Formula; Space group; System; Method; Remark; Result
gas-phase reaction AgCl(vtms) → AgCl + SiMe3(vinyl); -; vtms: vinyltrimethylsilane; CCSD(T)//PBE0-D3(BJ); not checked against measurements; BDE at 298 K 133.6 kJ/mol
GeOF + F⁺ + 2e⁻ channel in the electron ionization of gas-phase GeOF2; -; -; PBE0-D3(BJ)//ωB97X-D3(BJ); not checked against measurements; thermodynamic threshold energy at 0 K 21.77 eV
a-HfO2 (F coverage: 6.7 nm⁻²); -; reaction F* + BuSH → SBu* + HF (BuSH = butanethiol), 1.19 nm² cell, gas at 10 Pa; transition-state theory on optB88-vdW//r2SCAN+rVV10; "r2SCAN+rVV10 missed its lab check on sticking probabilities; one patch of a glass that a learned potential made; the slab has a lower form"; log10 of the reactive sticking coefficient at 250 °C -9.5
otherwise clean Si(001) 2×1 surface with one Ga atom in the nearest equivalent outermost-layer site not bonded to the site; -; reaction Cl* + H* → HCl(g) (recombinative desorption) at the two atoms of one dimer (Si-Cl and Si-H), 2.36 nm² cell; HSE06-D3(BJ)//r2SCAN+rVV10; not checked against measurements; ΔE to the non-interacting products (reaction energy) 2.88 eV
amorphous indium zinc oxide with an atomic In:Zn ratio of 1:3; -; Zn atom (bonded to 5 O at 1.95 to 2.39 Å), defect-free, quenched sample 1; r2SCAN with semicore states; "such values missed their lab check; a learned potential made the glass"; ⁶⁷Zn quadrupolar coupling constant C_Q -15.8 MHz
amorphous InGaZnO4 with 6.9 OH/nm²; -; reaction O-H* + Si(OEt)4 → O-Si(OEt)3* + EtOH (first ligand exchange), 1.16 nm² cell; r2SCAN+rVV10; "this method missed its lab check on barriers; a more strongly bound state lies off this path; one patch of a glass that a learned potential made"; activation energy with respect to the adsorbed reactant 0.67 eV
gas-phase reaction SbH2(NHMe) → SbH2 + NHMe; -; -; PBE0-D3(BJ); -; "r(Sb-N), leaving ligand, reactant geometry 2.027 Å; overall Wiberg-Mayer bond order between the leaving ligand and the rest of the complex 0.90; relaxed bond force constant k_relaxed for the bond that dissociates 255 N/m; q_Bader(LG), reactant (LG = leaving group) -0.50 e; electronic bond dissociation energy without fragment relaxation 240 kJ/mol"
cubic BAs; F-43m; interstitial H, charge -1, atom: As with 3 B at 2.06 Å, 4.0 Å from the defect; HSE06 ΔSCF on r2SCAN geometries; such values missed their lab check; As 3d core-level shift (CLS) referenced to the ideal bulk crystal -1.69 eV